DFT results

We ran DFT-r2SCAN on hexagonal ScKPo2 [P63/mmc, hexagonal] and found that its softest optical mode frequency at q = 0 (negative if unstable) is 24.12 cm⁻¹.